LaSi2 (I41/amd), La-Si divacancy by r2SCAN (remark: this method missed its lab check on diffusion in compounds) => effective formation energy (stoichiometric crystal at 300 °C) 1.51 eV
CF2 adsorption complex on OH-covered amorphous SiO2, with 4.1 OH groups/nm², non-dissociative adsorption, θ = 0.69 nm⁻² by r2SCAN+rVV10 (remark: one small patch, and a learned potential made the glass; the surface is metastable, as it has a lower form; at best metastable, as a reacted form is lower in r2SCAN+rVV10) => deformation energy of the surface 0.04 eV, deformation energy of the adsorbate 0.01 eV, interaction energy of the deformed adsorbate and surface -0.61 eV, nonlocal dispersion term of the adsorption energy -0.13 eV, zero-point energy change on adsorption 0.05 eV, highest harmonic wavenumber of the adsorbate 1276 cm-1
interstitial O in amorphous InGaZnO4 of low density (5.53 g/cm³), at a site where it rests at charge 0 as a peroxide ion, with O bonded to Ga at 1.86 Å, and O bonded to Zn at 2.12 Å, Zn at 2.14 Å, In at 2.22 Å, Fermi level at the conduction band minimum, against ½O2 by DD-PBE0 (remark: a learned potential made the glass; not checked against measurements, and a related check on crystals missed; a single hole may be bound too weakly; one site in one model) => formation energy (charge -1) 0.30 eV
a free-standing (-101) film of 8 cation layers cut from monoclinic (P21/c) HfO2, 2×1 cell, bare by one-shot HSE06 on r2SCAN+rVV10 orbitals and geometries (remark: this method missed its lab check; the k-mesh can miss a band edge) => ionisation energy (from the bulk band edge, mean of both faces) 7.78 eV
4H-carborundum, Vac_C-F_C pair, 4H polytype, charge +3, on the C site with 4 Si at 1.89 Å and the C site with 4 Si at 1.88 to 1.90 Å, atom: Si with 2 C at 1.93 to 1.94 Å and 1 Si at 2.36 Å, 1.4 Å from the defect by PBEsol ΔSCF on r2SCAN geometries (remark: such values missed their lab check; the frozen core may make Si's shifts 10 to 20% too large) => core-level Si 2p binding-energy shift (relative to the same site in the perfect crystal) 0.66 eV, core-level Si 2p binding-energy shift (relative to the mean over Si's sites in the perfect crystal) 0.68 eV
CH3NCCH2* → CH2CNCH2* + H* on the Si-terminated NiSi2(111) surface by RPBE//rev-vdW-DF2 (remark: not checked against measurements) => reaction energy (each species adsorbed separately) 0.67 eV
AlH/Mo(110) by r2SCAN+rVV10//rev-vdW-DF2 (remark: the same calculation in rev-vdW-DF2 missed its lab check; some starts fell apart, so it may be short-lived) => formation energy (against Al(s) and H2(g)) -0.86 eV
aqueous-phase H2O2 oxidation of the SiH(SiH3)(OH)-SiH3 cluster model of Si at its Si-Si bond, one-step oxidation, [etchant] = 1 M, 3 extra explicit H2O by DLPNO-CCSD(T)/CBS//B3LYP-D4 plus ωB97M-V/SMD solvation (remark: this method missed its lab check; a lower path may exist) => Gibbs energy barrier at 25 °C (largest rise from the reactants or any minimum reached first) 106.5 kJ/mol, log10 of the Eyring rate per bond in s⁻¹ (25 °C, 1 mol/L of etchant) -5.9
first transition state in the aqueous cleavage of the Si-H bond of Si(SiH3)(PH2)(OH)-H (a cluster model of silicon with phosphorus) by HF, 3 further explicit waters, etchant at 1 mol/L, associative path; at this point: Si-F forms and 2 H transfers by B3LYP-D4/C-PCM => Si-H distance (bond to the leaving group) 1.489 Å, magnitude of the imaginary frequency 293 cm-1, Si-F distance (forming bond) 1.893 Å, angle between the forming bond and the bond to the leaving group 86 degrees
8-cation-layer free-standing (100) slab of NaCl-type GaN (Fm-3m), no adsorbates by r2SCAN+rVV10 (remark: not checked against measurements) => surface energy (mean of both faces) 1.40 J/m², energy relative to the bulk wurtzite (P63mc) phase 1062.4 meV per cation, energy of the crystal that it was cut from relative to the bulk wurtzite (P63mc) phase 867.8 meV per cation, magnitude of the difference between its faces' vacuum levels 0.00 eV
beta-Si3N4 (P63/m), Ti on Si's site next to a vacancy of N, charge -2, spin 1/2, on the N site with 3 Si at a mean 1.74 Å, about Cs symmetry, nucleus: Si with 3 N at 1.78 to 1.81 Å, 2.57 Å from the atom with the most spin, mean of 2 alike by HSE06 (remark: the isotropic part lacks core polarization) => principal ²⁹Si hyperfine value (smallest in size) 71.2 MHz, principal ²⁹Si hyperfine value (middle in size) 75.5 MHz, principal ²⁹Si hyperfine value (largest in size) 79.5 MHz
gas-phase reaction HfCl(OMe)3 → HfCl(OMe)2 + OMe by PBE0-D3(BJ) => Hf-O distance to the leaving ligand in the reactant 1.898 Å, total Wiberg-Mayer bond order to the leaving ligand 1.02, relaxed force constant of the bond that breaks 434 N/m, Bader charge on the leaving ligand in the reactant -0.64 e, electronic dissociation energy to unrelaxed fragments 516 kJ/mol
clean (100)-oriented TiN surface, bis(ethylcyclopentadienyl)ruthenium adsorbed on a full inhibitor layer of CF3COOH (bound by CF3COOH → C2O2F3* + ½ H2; 5.6 per nm²), less one molecule per cell,, in-plane cell area 1.78 nm², pressure of the gas 10 Pa by transition-state theory on rev-vdW-DF2//r2SCAN+rVV10 (remark: not checked against measurements; with estimated vibrations) => log10 of the equilibrium fractional coverage by the intact molecule, ignoring reactions (250 °C) -9.6
hydrogenated amorphous silicon carbide (SiC:H) with 42% H (modelled as Si40C44H60), one Ne atom, at one cell's bottleneck, centred 1.37 Å from the nearest atom of the undisturbed glass, closest contact Ne to H 2.03 Å by r2SCAN+rVV10 (remark: not checked against measurements; the glass is a bond-switching model) => barrier to permeation (highest point of the easiest path through the glass, relative to the free gas) 0.36 eV, barrier to diffusion (highest point of the easiest path through the glass, relative to the lowest site) 0.49 eV, zero-point correction to the barrier to permeation 0.02 eV
dissociation of SiBr3I* into SiBr3* and I* on the Si-terminated TiSi(210) surface (lattice parameters b < c < a) by optB88-vdW//rev-vdW-DF2 (remark: not checked against measurements) => reaction energy (each species adsorbed separately) -1.90 eV
gas-phase dissociative ionization e⁻ + Zn(MeCp) → Zn + MeCp⁺ + 2 e⁻ by B2GP-PLYP-D3(BJ)//ωB97X-D3(BJ) (remark: not checked against measurements; a ground state's spin is unsure) => thermochemical threshold energy at 0 K 8.50 eV
gas-phase reaction Sb(NMe2)3 → SbH(NMe2)2 + MeN=CH2 by CCSD(T)//PBE0-D3(BJ) (remark: not checked against measurements) => reaction enthalpy at 298 K 107.0 kJ/mol
vacuum-separated Hf0.5Zr0.5O2 (001) slab containing 6 cation planes and constructed from the tetragonal structure (space group P42/nmc), indices based on a 3.6 × 3.6 × 5.2 Å unit cell, alternating Hf/Zr layers, 2 NH substituted for O per 26 Å² on each side by r2SCAN on r2SCAN+rVV10 geometries (remark: not checked against measurements; it may have no barrier to the lower form; sensitive to the arrangement of H; only metastable) => magnitude of the difference between its faces' vacuum levels 0.00 eV
O vacancy near the interface of HfO2/SiO2 on the Si(001) substrate, 0.3 Å into the Si from interface 1, the upper (001) face of Si against SiO2, total charge 0, reaction: Si-Si + H2O → Si-OH + H-Si by r2SCAN + transition-state theory with a kT/h prefactor (remark: one path at one site in one model; not checked against measurements) => log10 of the zero-point-corrected forward rate per second (at 125 °C) -25.7, log10 of the zero-point-corrected forward rate per second (at 400 °C) -9.7, log10 of the zero-point-corrected reverse rate per second (at 125 °C) -6.8, log10 of the zero-point-corrected reverse rate per second (at 400 °C) 1.5
an isolated pair of neutral Sr and Os atoms, lowest electronic state found, relative to the separate atoms by scalar-relativistic MP2 (remark: not checked against measurements) => interaction energy (0.6 Å apart) 1769.5 eV, interaction energy (0.7 Å apart) 1012.6 eV, interaction energy (0.8 Å apart) 606.5 eV, interaction energy (0.9 Å apart) 368.0 eV, interaction energy (1 Å apart) 224.7 eV
gas-phase dissociation LaEtCl2⁻ → LaCl2⁻ + C2H5 by ωB97M-V//ωB97X-D3(BJ) (remark: not checked against measurements) => dissociation energy at 0 K 2.41 eV
O-deficient site (V_O) with added N close to the a-Al2O3/a-InGaZnO4 interface, 0.7 Å into the a-InGaZnO4 from interface 2 by HSE06 (remark: one site in one model; this method missed its lab check) => isotropic N-14 hyperfine coupling of the atom with the most spin (charge state 0) 28.1 MHz
gas-phase dissociative electron attachment e⁻ + Te(SiMe3)2 → Te(SiMe3) + SiMe3⁻ by PBE0-D3(BJ)//ωB97X-D3(BJ) (remark: not checked against measurements) => thermochemical threshold energy at 0 K 2.21 eV
dissociation of adsorbed C2H2 into adsorbed CHC and H on Al/Ni-terminated NiAl(110) with 12.8 preadsorbed Al atoms per nm², surface cell area 0.94 nm² by harmonic transition-state theory on RPBE//rev-vdW-DF2 (remark: the barrier may be too high, as the path starts above the reactants' lowest state) => log10 of the forward rate constant in s⁻¹ (200 °C) -2.2, log10 of the forward rate constant in s⁻¹ (300 °C) 0.5, log10 of the forward rate constant in s⁻¹ (400 °C) 2.4, log10 of the reaction probability per collision from the gas (300 °C) -4.5
the reaction Al(CH3)2Cl* → Al(CH3)Cl* + CH3* on Al/Co-terminated CoAl(110) precovered with 1.9 (EtCp) per nm², 1.6 nm² cell by harmonic transition-state theory on r2SCAN+rVV10//rev-vdW-DF2 (remark: the same calculation in rev-vdW-DF2 missed its lab check on clean surfaces' barriers; the slab's lower magnetic state isn't used; may be too fast, as any rise to the separated fragments isn't counted) => log10 of the reaction probability per collision from the gas (300 °C, if the layer doesn't block it) 0.0
transition state in the aqueous cleavage of the Ge-Ge bond of GeH2(GeH3)-GeH3 (a cluster model of germanium) by HCl, 3 further explicit waters, etchant at 1 mol/L, its parts already together, direct path with no adduct; at this point: Ge-Cl forms, Ge-Ge breaks and 2 H transfers by ωB97M-V/SMD//B3LYP-D4 => Ge-Ge Wiberg bond order (bond to the leaving group) 0.09, intrinsic atomic orbital charge on the central Ge 0.46 e, intrinsic atomic orbital charge on the leaving Ge -0.22 e, Ge-Cl Wiberg bond order (forming bond) 0.73
gas-phase dissociative electron attachment e⁻ + IrCp(PF3) → IrCp + PF3⁻ by ωB97M-V//ωB97X-D3(BJ) (remark: not checked against measurements; a ground state's spin is unsure) => thermochemical threshold energy at 0 K 3.12 eV
first transition state in the aqueous cleavage of the Si-O bond of Si(OH)3-OPO(OH)2 (a cluster model of phosphosilicate glass) by acid hydrolysis with H3O⁺, 3 further explicit waters, etchant at 1 mol/L, associative path; at this point: Si-O forms by B3LYP-D4/C-PCM => Si-O distance (bond to the leaving group) 1.700 Å, magnitude of the imaginary frequency 101 cm-1, Si-O distance (forming bond) 2.368 Å, angle between the forming bond and the bond to the leaving group 178 degrees
elementary step CH2CNH* + * → CHCNH* + H* on Rh(111) by RPBE//rev-vdW-DF2 (remark: not checked against measurements) => reaction energy (each species adsorbed separately) 0.17 eV
amorphous gallium-zinc oxide (1:5 Ga:Zn), O atom (bonded to 4 Zn; 3.09 Å from the defect) at an O vacancy (charge +2; the missing O was bonded to 1 Ga and 3 Zn; nearest metals Zn at 2.1 Å, Zn at 2.2 Å, Zn at 2.3 Å, Ga at 2.4 Å and Zn at 3.5 Å) by HSE06 on r2SCAN geometries (remark: such values missed their lab check; a learned potential made the glass; includes a lasting rearrangement of the glass) => quadrupole coupling C_Q of ¹⁷O 2.60 MHz
hydroxylated β-Ga2O3(010) (initially 5.8 terminal and 5.8 bridging OH/nm²) with 0.7 OH/nm² replaced by F, reaction OH(surface) + HF(g) → F(surface) + H2O(g), 1.37 nm² surface cell by RPBE//r2SCAN+rVV10 (remark: not checked against measurements) => mean reaction energy (from zero up to this coverage) -0.51 eV
wurtzite-phase AlN(0001) layer between two rhodium (111) contacts held at the same potential, 8 cation planes in the film, lattice mismatch taken up by straining the fcc rhodium, sharp-interface monodomain model by r2SCAN+rVV10 (remark: this method missed its lab check; includes any change in the interface's bonding) => change in the electron barrier on polarization switching (pointing away from the electrode minus toward it) 0.08 eV, change in the electron barrier on polarization switching (pointing away from the electrode minus toward it, scaled to a thick film) 0.08 eV, effective screening length 0.003 Å